First-principles data

Q: What does r²SCAN+U give for SnNiAg2F8 in P2/m, monoclinic?
A: The calculated minimum direct band gap is 1.79 eV and the calculated Eg (with SOC) is 1.67 eV.

Task: estimate the HSE06 hybrid DFT result for SnCo3O8 in P6_3mc, hexagonal.
Answer: calculated minimum direct band gap 2.57 eV and calculated Eg (with SOC) 2.52 eV

Q: What does HSE06 hybrid DFT give for BiPm2Cs3Se6 in C2/m, monoclinic (remark: 4f levels left out)?
A: The calculated minimum direct band gap is 3.25 eV.

Q: What does r²SCAN+U+rVV10 give for Li2PbMnBr6 in R3?
A: The calculated minimum direct band gap is 3.84 eV and the calculated Eg (with SOC) is 3.07 eV.

Q: What does HSE06 hybrid DFT give for PdNaK2F6 in I4/mmm, tetragonal?
A: The calculated minimum direct band gap is 2.75 eV.

Task: estimate the HSE06 hybrid DFT result for C24H36N2NiO8 in P1, triclinic.
Answer: calculated minimum direct band gap 5.08 eV

Task: estimate the HSE06 hybrid DFT result for TaHgI6 in C2/m, monoclinic.
Answer: calculated minimum direct band gap 1.25 eV

Task: estimate the HSE06 hybrid DFT result for La2CN3Br in Cmmm, orthorhombic.
Answer: calculated minimum direct band gap 3.31 eV and calculated Eg (with SOC) 2.62 eV

Q: What does HSE06 hybrid DFT give for C32H30N4O10 in P-1, triclinic?
A: The calculated minimum direct band gap is 3.79 eV and the calculated Eg (with SOC) is 3.70 eV.

Q: What does HSE06 hybrid DFT give for Li2PbSiSe3S in Cm?
A: The calculated minimum direct band gap is 2.63 eV, the calculated Eg (with SOC) is 1.83 eV and the calculated minimum vertical band gap in the presence of SOC is 1.83 eV.

Task: estimate the HSE06 hybrid DFT result for MnPb3Br8 in C222, orthorhombic.
Answer: calculated minimum direct band gap 2.90 eV and calculated Eg (with SOC) 2.07 eV

Q: What does HSE06 hybrid DFT give for CrGdBr6 in C2, monoclinic?
A: The calculated minimum direct band gap is 3.26 eV.

Task: estimate the HSE06 hybrid DFT result for CoCsHP3O10 in C2, monoclinic.
Answer: calculated minimum direct band gap 2.98 eV

Task: estimate the r²SCAN+U result for TiCoTeO6 in P-31c, trigonal.
Answer: calculated minimum direct band gap 2.79 eV and calculated Eg (with SOC) 2.65 eV

Task: estimate the HSE06 hybrid DFT result for ThLi2P2 in P-3m1, trigonal.
Answer: calculated minimum direct band gap 1.97 eV, calculated Eg (with SOC) 1.66 eV and calculated minimum vertical band gap in the presence of SOC 1.87 eV

Task: estimate the HSE06 hybrid DFT result for TiRaF6 in R-3m, rhombohedral.
Answer: calculated minimum direct band gap 6.90 eV, calculated Eg (with SOC) 6.79 eV and calculated minimum vertical band gap in the presence of SOC 6.90 eV

Q: What does HSE06 hybrid DFT give for Li7Ni5O12 in C2?
A: The calculated minimum direct band gap is 1.96 eV.

Q: What does HSE06 hybrid DFT give for Rb2Cs3H5 in C2/m, monoclinic?
A: The calculated minimum direct band gap is 3.31 eV and the calculated Eg (with SOC) is 3.26 eV.

Q: What does r2SCAN meta-GGA give for Ca9O2F14 in P-3?
A: The calculated minimum direct band gap is 5.08 eV.

Q: What does HSE06 hybrid DFT give for Mg4MnSe5 in C2/m?
A: The calculated minimum direct band gap is 2.41 eV.

Q: What does HSE06 hybrid DFT give for Cd2GeSiAs4 in I-4, tetragonal?
A: The calculated minimum direct band gap is 1.01 eV and the calculated Eg (with SOC) is 0.97 eV.

Task: estimate the HSE06 hybrid DFT result for Mn2NaCl6 in C2/m, monoclinic.
Answer: calculated minimum direct band gap 0.63 eV

Task: estimate the HSE06 hybrid DFT result for Al2GaCu3Se6 in C2, monoclinic.
Answer: calculated minimum direct band gap 1.92 eV and calculated Eg (with SOC) 1.90 eV

Task: estimate the HSE06 hybrid DFT result for Cr2AlSrO8 in Cm, monoclinic.
Answer: calculated minimum direct band gap 0.36 eV

Task: estimate the HSE06 hybrid DFT result for GaK2F5 in C2/m, monoclinic.
Answer: calculated minimum direct band gap 8.34 eV and calculated Eg (with SOC) 8.33 eV

Q: What does HSE06 hybrid DFT give for NdOF in Pnma, orthorhombic (remark: 4f levels left out)?
A: The calculated minimum direct band gap is 6.63 eV.

Q: What does HSE06 hybrid DFT give for Rb2Ho2HfS6 in C2/m (remark: 4f levels left out)?
A: The calculated minimum direct band gap is 3.31 eV.

Q: What does HSE06 hybrid DFT give for K2TeO4 in Fddd, orthorhombic?
A: The calculated minimum direct band gap is 4.77 eV, the calculated Eg (with SOC) is 4.71 eV and the calculated minimum vertical band gap in the presence of SOC is 4.78 eV.

Task: estimate the HSE06 hybrid DFT result for K3YSb2Te6 in C2/m.
Answer: calculated minimum direct band gap 2.05 eV, calculated Eg (with SOC) 1.72 eV and calculated minimum vertical band gap in the presence of SOC 1.91 eV

Task: estimate the HSE06 hybrid DFT result for Bi2Sr2KRb in P4mm, tetragonal.
Answer: calculated minimum direct band gap 1.27 eV, calculated Eg (with SOC) 0.83 eV and calculated minimum vertical band gap in the presence of SOC 0.83 eV

Task: estimate the HSE06 hybrid DFT result for BaCu2Te2O6Cl2 in P2_1, monoclinic.
Answer: calculated minimum direct band gap 3.38 eV and calculated Eg (with SOC) 3.37 eV

Q: What does HSE06 hybrid DFT give for Ga2LiKBr8 in R-3, rhombohedral?
A: The calculated minimum direct band gap is 4.76 eV, the calculated Eg (with SOC) is 4.59 eV and the calculated minimum vertical band gap in the presence of SOC is 4.59 eV.